[r²SCAN] HgO6Pd2Pt (Cmmm, orthorhombic): α_s (opaque sample) = 55 %, visible light transmittance of a 10 nm film = 30 %, width of the hyperbolic frequency range = 0.00 eV, average interband ε₂ between 800 and 2500 nm = 12
[r²SCAN] Mg6ZnIn5 (P2/m): elastic modulus c11 = 72.9 GPa, elastic modulus c12 = 34.2 GPa, elastic modulus c13 = 40.2 GPa, elastic modulus c22 = 79.2 GPa, elastic modulus c23 = 32.4 GPa, elastic modulus c33 = 73.6 GPa
[r2SCAN+U+rVV10] C12H20N2NiO12 (P-1): opposite-spin valence band edge below the VBM = 0.02 eV, width of the fully spin-polarized energy window above the CBM = 0.00 eV
[r²SCAN] AuNdSn (P6_3/mmc, hexagonal): K_0 = 79 GPa